Simulation summary

When the reaction Ga-O-H* + Ti(OMe)4 → Ga-O-Ti(OMe)3* + MeOH (next cycle's ligand exchange; following O-H* + GaMe3 → O-GaMe2* + CH4 and then O-GaMe2* + H2O → O-GaMe(OH)* + CH4 and then O-GaMe(OH)* + H2O → O-Ga(OH)2* + CH4; the grafted Ga is bonded to one O and one OH of the surface) on α-cristobalite SiO$_2$(101) surface with 4.9 single silanol groups/nm² (computational cell spanning 1.63 nm^2) is calculated with rev-vdW-DF2//r²SCAN+rVV10 (remark: r2SCAN+rVV10 missed its lab check on barriers; the reference surface relaxed to a lower form; the starting fragment isn't quite the equation's), the ΔE‡ relative to separated reactants is -0.95 eV and the transition-state energy relative to the adsorbed products is 0.19 eV.

We ran PBE0-D3(BJ) on r²SCAN+rVV10 geometries on the reaction Si-O + H2S → Si-SH + H-O of one molecule with one Si-O bond in BPSG (Si$_{28}$B$_6$P$_4$O$_{75}$ model, Si:B:P = 14:3:2) (a single typical 1.62 Å bond between the attacked Si (bound to 4 O) and the leaving O (bound to 2 Si, bond angle 143°)) (remark: barely checked against measurements; the glass is a bond-switching model; probably about 0.2 eV too low, to judge by coupled cluster on molecules) and found that its TS energy (relative to the isolated molecule and bare glass) is 2.03 eV and its activation energy E$_a$ from the lowest-energy pre-reaction state at the bond is 1.65 eV.

We ran r²SCAN+rVV10 on the reaction Al-O + H2O → Al-OH + H-O of one molecule with one Al-O bond in LaAlO$_3$ with an amorphous structure (at a 1.78 Å scissile bond chosen as representative, where the attacked aluminum has 4 O ligands and the leaving oxygen binds 2 Al and 1 La at 114° and 122° to the bond) (remark: barely checked against measurements; a learned potential made the glass; probably about 0.2 eV too low, to judge by coupled cluster on molecules; the search is unsure in glasses with a metal) and found that its TS energy (relative to the isolated molecule and bare glass) is 1.09 eV.

When the reaction Zn-O + NH3 → Zn-NH2 + H-O of one molecule with one Zn-O bond in ZnSnO$_3$ with an amorphous structure (at one 1.96 Å bond picked for a low product, with the attacked Zn bonded to 4 O, and the leaving O to 3 Zn and 1 Sn at angles of 98°, 109° and 148° to the bond) is calculated with r²SCAN on r²SCAN+rVV10 geometries (remark: barely checked against measurements; a learned potential made the glass; other bonds change too; probably about 0.2 eV too low, to judge by coupled cluster on molecules; the search is unsure in glasses with a metal; the attacked bond doesn't fully break; includes a lasting rearrangement of the glass), the TS energy (relative to the isolated molecule and bare glass) is 1.97 eV.

When the reaction Si-C + HBr → Si-Br + H-C of one molecule with one Si-C bond in hydrogenated amorphous silicon carbide (SiC:H) with 42% H (modelled as Si40C44H60) (at one 1.88 Å bond picked for a low transition state, with the attacked Si bonded to 3 C and 1 Si, and the leaving C to 2 H and 2 Si at angles of 111°, 111° and 112° to the bond) is calculated with r²SCAN on r²SCAN+rVV10 geometries (remark: barely checked against measurements; the glass is a bond-switching model; probably about 0.2 eV too low, to judge by coupled cluster on molecules), the TS energy (relative to the isolated molecule and bare glass) is 0.89 eV and the activation energy E$_a$ from the lowest-energy pre-reaction state at the bond is 0.84 eV.

When the reaction Si-O + HCl → Si-Cl + H-O of one molecule with one Si-O bond in amorphous SiO_x (x = 1.5) in a supercell of composition Si$_{44}$O$_{66}$ (a single typical 1.63 Å bond between the attacked Si (bound to 4 O) and the leaving O (bound to 2 Si, bond angle 156°)) is calculated with r²SCAN+rVV10 (remark: barely checked against measurements; the glass is a bond-switching model; probably about 0.2 eV too low, to judge by coupled cluster on molecules), the TS energy (relative to the isolated molecule and bare glass) is 1.47 eV and the activation energy E$_a$ from the lowest-energy pre-reaction state at the bond is 1.61 eV.

We ran r²SCAN+rVV10 on the reaction Te-O + H2O → Te-OH + H-O of one molecule with one Te-O bond in TeO$_2$ with an amorphous structure (minimum over the sampled bonds of this type) (remark: barely checked against measurements; a learned potential made the glass; probably about 0.2 eV too low, to judge by coupled cluster on molecules; the molecule may have easier ways to react; a higher saddle may lie on the way) and found that its TS energy (relative to the isolated molecule and bare glass) is 0.05 eV.

We ran rev-vdW-DF2 on r²SCAN+rVV10 geometries on the reaction Si-H + CH3OH → Si-OCH3 + H2 of one molecule with one Si-H bond in H$_{12}$Si$_{108}$ model of a-Si:H with 10% H (minimum over the sampled bonds of this type) (remark: barely checked against measurements; a learned potential made the glass; some cells of the glass have a lower form; probably about 0.2 eV too low, to judge by coupled cluster on molecules) and found that its TS energy (relative to the isolated molecule and bare glass) is 1.13 eV.

We ran rev-vdW-DF2 on r²SCAN+rVV10 geometries on the reaction Ge-Se + HCl → Ge-Cl + H-Se of one molecule with one Ge-Se bond in GeSe with an amorphous structure (minimum over the sampled bonds of this type) (remark: barely checked against measurements; a learned potential made the glass; probably about 0.2 eV too low, to judge by coupled cluster on molecules; the molecule may have easier ways to react; the attacked bond doesn't fully break) and found that its TS energy (relative to the isolated molecule and bare glass) is 0.13 eV.

We ran ωB97M-V//r²SCAN+rVV10 on the ligand transfer F* + Al(CH3)3 → CH3* + AlF(CH3)2, which hands CH3 to a top In atom (originally bonded to 3 O and 3 F; already with 1 CH3 in place of as many F) on fluorinated bixbyite In2O3(111), with 3.4 F per nm² (1.78 nm² cell) (remark: r2SCAN+rVV10 missed its lab check on barriers; a higher saddle may lie on the way; other bonds change too; the barrier may be largely the molecule's release from another site) and found that its energy of the transition state relative to the isolated reactants is -0.36 eV and its E$_{TS}$ − E$_{products}$(ads) is 2.36 eV.

We ran r²SCAN on r²SCAN+rVV10 geometries on the reaction Ge-O + HCl → Ge-Cl + H-O of one molecule with one Ge-O bond in GeO$_2$ with an amorphous structure (mean from a sample of 3 typical bonds) (remark: barely checked against measurements; a learned potential made the glass; probably about 0.2 eV too low, to judge by coupled cluster on molecules; at some sites the attacked bond doesn't fully break; a higher saddle may lie on the way; at some sites a higher saddle may lie on the way) and found that its TS energy (relative to the isolated molecule and bare glass) is 0.90 eV and its activation energy E$_a$ from the lowest-energy pre-reaction state at the bond is 0.98 eV.

When the reaction Si-N + HBr → Si-Br + H-N of one molecule with one Si-N bond in amorphous SiOCN with 11% H (modelled as Si40O40N18C10H14) (at one 1.69 Å bond picked for a low transition state, with the attacked Si bonded to 2 O and 2 N, and the leaving N to 1 H and 2 Si at angles of 117° and 135° to the bond) is calculated with PBE0-D3(BJ) on r²SCAN+rVV10 geometries (remark: barely checked against measurements; the glass is a bond-switching model; probably about 0.2 eV too low, to judge by coupled cluster on molecules; the highest of 2 saddles; the attacked bond doesn't fully break), the TS energy (relative to the isolated molecule and bare glass) is -0.02 eV and the activation energy E$_a$ from the lowest-energy pre-reaction state at the bond is 0.50 eV.